First-principles data

| compound | case | method | remark | thermochemical threshold at 0 K [eV] |
|---|---|---|---|---|
| gas-phase dissociative electron attachment e⁻ + AlMePh → AlPh⁻ + CH3 | - | PBE0-D3(BJ)//ωB97X-D3(BJ) | not checked against measurements | 1.56 |
| the gas-phase dissociative electron attachment e⁻ + ZnCl2(NH3) → ZnCl(NH3) + Cl⁻ | - | CCSD(T)//ωB97X-D3(BJ) | not checked against measurements | 1.19 |
| dissociative electron ionisation of an isolated CuFCl molecule giving neutral CuF, Cl⁺ and 2 outgoing electrons | - | CCSD(T)//ωB97X-D3(BJ) | not checked against measurements | 15.74 |
| gas-phase DEA reaction HfH₄ + e⁻ → HfH₃ + H⁻ | - | CCSD(T)//ωB97X-D3(BJ) | not checked against measurements | 2.66 |
| gas-phase dissociative ionization e⁻ + BF3(OMe2) → BF2(OMe2) + F⁺ + 2 e⁻ | - | ωB97M-V//ωB97X-D3(BJ) | not checked against measurements | 24.92 |
| gas-phase dissociative ionization e⁻ + InMe2(SiMe3) → InMe(SiMe3)⁺ + CH3 + 2 e⁻ | - | B2GP-PLYP-D3(BJ)//ωB97X-D3(BJ) | not checked against measurements | 7.88 |
| gas-phase ion-pair formation e⁻ + MoOCl(OEt) → MoOCl⁻ + OEt⁺ (rearranged) + e⁻ | - | PBE0-D3(BJ)//ωB97X-D3(BJ) | not checked against measurements; a ground state's spin is unsure | 9.08 |
| gas-phase dissociative electron attachment e⁻ + AlMe3 → AlMe2 + CH3⁻ | - | r²SCAN-D4//ωB97X-D3(BJ) | not checked against measurements | 3.38 |
| the gas-phase ion-pair formation e⁻ + SCl3 → SCl2⁺ + Cl⁻ + e⁻ | - | CCSD(T)//ωB97X-D3(BJ) | not checked against measurements | 6.57 |
| CFCl₂⁺ formation from gas-phase CFCl₃ (e⁻ + CFCl₃ → CFCl₂⁺ + Cl + 2e⁻) | - | ωB97M-V//ωB97X-D3(BJ) | - | 11.33 |
| gas-phase dissociative electron attachment e⁻ + ZrCpH2 → ZrCpH + H⁻ | - | ωB97M-V//ωB97X-D3(BJ) | not checked against measurements | 2.27 |
| gas-phase dissociative electron attachment e⁻ + InMe2(OtBu) → InMe2⁻ + OtBu | - | B2GP-PLYP-D3(BJ)//ωB97X-D3(BJ) | not checked against measurements | 2.31 |
| the gas-phase dissociative ionization e⁻ + CHF=CF → C2F2⁺ + H + 2 e⁻ | parent molecule: 1,2-difluorovinyl radical | PBE0-D3(BJ)//ωB97X-D3(BJ) | not checked against measurements | 13.60 |
| gas-phase dissociative electron attachment e⁻ + GeMe(NMe2) → Ge(NMe2)⁻ + CH3 | - | ωB97M-V//ωB97X-D3(BJ) | not checked against measurements; a ground state's spin is unsure | 2.45 |
| the gas-phase dissociative ionization e⁻ + TaOCl2 → TaCl2 + O⁺ + 2 e⁻ | - | B2GP-PLYP-D3(BJ)//ωB97X-D3(BJ) | not checked against measurements; a ground state's spin is unsure | 21.92 |
| gas-phase dissociative ionization e⁻ + AcOtBu → OtBu⁺ (rearranged) + CH3CO + 2 e⁻ | parent molecule: tert-butyl acetate | r²SCAN-D4//ωB97X-D3(BJ) | - | 9.92 |
| the gas-phase dissociative electron attachment e⁻ + CaCl2 → CaCl + Cl⁻ | - | r²SCAN-D4//ωB97X-D3(BJ) | not checked against measurements | 1.41 |
| the gas-phase dissociative electron attachment e⁻ + Zr(SH)2 → Zr(SH) + SH⁻ | - | r²SCAN-D4//ωB97X-D3(BJ) | not checked against measurements; a ground state's spin is unsure | 1.80 |
| gas-phase dissociative ionization e⁻ + Sn(NEtMe)2 → Sn(NEtMe) + NEtMe⁺ (rearranged) + 2 e⁻ | - | PBE0-D3(BJ)//ωB97X-D3(BJ) | not checked against measurements | 7.69 |
| gas-phase ion-pair formation e⁻ + SiF2(OtBu) → SiF2⁻ + OtBu⁺ (rearranged) + e⁻ | - | PBE0-D3(BJ)//ωB97X-D3(BJ) | not checked against measurements | 8.41 |
| gas-phase ion-pair formation e⁻ + InCl2(NEtMe) → InCl2⁻ + NEtMe⁺ (rearranged) + e⁻ | - | r²SCAN-D4//ωB97X-D3(BJ) | not checked against measurements | 4.26 |
| the gas-phase ion-pair formation e⁻ + InMe2(NSi2H6) → InMe(NSi2H6)⁺ + CH3⁻ + e⁻ | - | B2GP-PLYP-D3(BJ)//ωB97X-D3(BJ) | not checked against measurements | 8.97 |
| gas-phase dissociative ionization e⁻ + AlH(OiPr) → Al(OiPr)⁺ + H + 2 e⁻ | - | CCSD(T)//ωB97X-D3(BJ) | not checked against measurements | 10.01 |
| gas-phase dissociative ionization e⁻ + InMe2(SiH3) → InMe(SiH3)⁺ + CH3 + 2 e⁻ | - | B2GP-PLYP-D3(BJ)//ωB97X-D3(BJ) | not checked against measurements | 8.42 |
| gas-phase dissociative ionization e⁻ + Si(OMe)3(OCH2CF3) → Si(OMe)3 + OCH2CF3⁺ (rearranged) + 2 e⁻ | - | ωB97M-V//ωB97X-D3(BJ) | not checked against measurements | 13.27 |
| the gas-phase dissociative electron attachment e⁻ + TiH → Ti + H⁻ | - | PBE0-D3(BJ)//ωB97X-D3(BJ) | not checked against measurements; a ground state's spin is unsure | 1.97 |
| gas-phase dissociative ionization e⁻ + HfCpH3 → HfCpH2⁺ + H + 2 e⁻ | - | CCSD(T)//ωB97X-D3(BJ) | not checked against measurements | 9.73 |
| gas-phase ion-pair formation e⁻ + SiH2(NHMe2) → SiH2⁻ + HNMe2⁺ + e⁻ | - | B2GP-PLYP-D3(BJ)//ωB97X-D3(BJ) | not checked against measurements | 8.57 |
| gas-phase ion-pair formation e⁻ + Ru(C2Me2)(CO)4 → Ru(CO)4⁻ + MeC≡CMe⁺ + e⁻ | C2Me2: 2-butyne | B2GP-PLYP-D3(BJ)//ωB97X-D3(BJ) | not checked against measurements | 8.52 |
| gas-phase dissociative ionization e⁻ + ZnMe(CH2Ph) → ZnMe⁺ + CH2Ph + 2 e⁻ | - | B2GP-PLYP-D3(BJ)//ωB97X-D3(BJ) | not checked against measurements; spin-contaminated | 9.97 |
| gas-phase dissociative ionization e⁻ + GeH3(NMe2) → GeH3 + NMe2⁺ + 2 e⁻ | - | CCSD(T)//ωB97X-D3(BJ) | not checked against measurements; a ground state's spin is unsure; the ion is taken intact, though it has a lower isomer | 12.03 |
| dissociative electron ionisation of an isolated PtOCl₂ molecule giving neutral PtCl₂, O⁺ and 2 outgoing electrons | - | B2GP-PLYP-D3(BJ)//ωB97X-D3(BJ) | not checked against measurements; a ground state's spin is unsure | 16.23 |